Computed values

Within MACE-MPA-0 (machine-learned potential), In2GaP3 (#8) (ordered variant in P1) is found to have an energy relative to the Imm2 order of 8.713 meV/atom.